Calculations on a Si atom (bonded to 3 Si at 2.33 to 2.36 Å; 2.2 Å from the defect's centre; 2.9 Å into the Si from the interface) at a Si vacancy (charge -1; spin moment 1 μB; 2.9 Å into the Si from the interface) in a stack of SiO2/Si(110) with PBEsol ΔSCF on HSE06 geometries (remark: atoms' shifts narrowly missed their lab check; one small model of the interface; the frozen core made Si's shifts 12% too large in test molecules) yield an initial-state term of the Si 2p XPS chemical shift, measured from the mean peak position within the Si layer of the defect-free model of -0.60 eV and a final-state contribution to the Si 2p core-level shift relative to the mean line inside defect-free Si of -0.33 eV.
With PBEsol ΔSCF on HSE06 geometries, we obtain for a Si atom (bonded to 4 C at 1.79 to 1.90 Å; bonded to the added C; 5.8 Å into the 4H-SiC from the interface at the Si face (0001) of 4H-SiC) at interstitial C (charge 0; spin moment 2 μB; 6.8 Å into the 4H-SiC from the interface at the Si face (0001) of 4H-SiC) in a stack of 4H-SiC with SiO2 films on its polar faces (remark: atoms' shifts narrowly missed their lab check; one small model of the interface; the frozen core made Si's shifts 12% too large in test molecules) an initial-state component of the Si 2p CLS vs. the same atom in the defect-free cell of -0.17 eV and a final-state contribution to the Si 2p core-level shift relative to the same atom without the defect of -0.06 eV.